Simulation summary

formula & space group & theory & remark & enthalpy of formation [eV atom⁻¹] \\
\hline
MgZn$_{2}$Hg$_{2}$Te$_{5}$ & Imm2, orthorhombic & r²SCAN+rVV10 & doubtful: it includes the strain energy of another functional's geometry & -0.5 \\
Sc$_{2}$Zr$_{2}$CoNiZn$_{2}$ & I4mm, tetragonal & PBEsol & - & -0.4 \\
Zr3MoRu2Si3 & Amm2 & HSE06 & - & -1.0 \\
Ac$_{3}$O$_{4}$Br & P4/mmm, tetragonal & r²SCAN+D4 & doubtful: it includes the strain energy of another functional's geometry & -3.5 \\